DFT results

[r²SCAN] Sc4PAsBi2 (P2/m), neutral Sc vacancy (next to 1 As, 3 Bi and 2 P), 32-atom cell, from the pure elements: energy of formation = 3.6 eV
[PBEsol+D3(BJ)] Mg2GeO4 (Fd-3m), Ga substituting for Ge, 1 in 8: energy of substitution = 2.2 eV
[PET-OMat-S (machine-learned potential)] orthorhombic Mg5MnPt6 (#71) (remark: without LO-TO splitting): top zone-centre optical mode = 327 1/cm
[HISS] monoclinic KRbSe5 (#8), (010) surface plane, 8.4 Å thick film: calculated minimum direct energy gap = 2.037 eV